Computed values

At the DFT (r2SCAN) level, the (312) surface of Ta2B (I4/mcm) shows a WF of 4.09 eV.
According to DFT (r2SCAN), the (21-31) surface plane of rhombohedral Zr2NiAl3 (R-3m) has a WF of 3.85 eV.
At the DFT (r2SCAN) level, the (-121) surface plane of triclinic Ti4Ta2Nb5 (P-1) shows a WF of 4.38 eV.
At the DFT (r2SCAN) level, the (111) surface plane of tetragonal Ti2ZnIn (P4/mmm) shows a WF of 4.27 eV.
According to DFT (r2SCAN), the (10-1) surface plane of monoclinic Ba2NpNbO6 (C2/m) has a WF of 3.05 eV.
At the DFT-PBEsol level, the (001) surface plane of tetragonal Hf4TaN4 (I4/m) shows a WF of 2.98 eV.
According to DFT (r2SCAN), the (211) surface plane of tetragonal Co4Au5 (I4/mmm) has a WF of 4.70 eV.
According to r²SCAN+rVV10, the (21-30) surface of Ta5Ge3B (P63/mcm) has a WF of 4.59 eV.
According to DFT (r2SCAN), the (105) surface plane of tetragonal SrAg2Au (I4/mmm) has a WF of 3.04 eV.
At the DFT (r2SCAN) level, the (111) surface plane of monoclinic Gd4Ni3C5 (C2/m) shows a WF of 2.80 eV.
At the DFT (r2SCAN) level, the (101) surface plane of tetragonal TaMo4Si3 (I4/mcm) shows a WF of 4.33 eV.
According to DFT (r2SCAN), the (001) surface plane of orthorhombic Mn5Ga2Si (Cmcm) has a WF of 4.05 eV.
According to DFT (r2SCAN), the (110) surface plane of orthorhombic Gd2GaSn (Amm2) has a WF of 3.69 eV.
At the DFT-PBEsol level, the (10-10) surface plane of hexagonal Y5Sb3 (P63/mcm) shows a WF of 3.76 eV.
Experiment gives CrSi2 (P6222) a work function of 3.9 eV (approximate mid-value of reported values). At the DFT (LDA) level, the (0001) surface plane of C40 chromium disilicide (P6222) (spin polarisation off) shows a WF of 4.49 eV.
According to r²SCAN+rVV10, the (221) surface plane of cubic PrSn3 (Pm-3m) has a WF of 3.81 eV.